At the r²SCAN level, MgZnAs4 (space group P2221) shows a shear modulus of 26 GPa and a Young's modulus of 65 GPa.
According to r²SCAN, TlInSe2 (space group R-3m) has an energy of formation of -0.65 eV per atom.
At the r²SCAN level, RbKSi2 (space group I41/acd) shows an electronic permittivity by r2SCAN of 5.95.
According to the study of doping limits (r2SCAN+rVV10, against HSE06's band edges), KSc3In2Se6 (space group C2/m) has a p-type doping limit above the valence-band top of -0.67 eV and a n-type doping limit below the conduction-band bottom of 1.06 eV.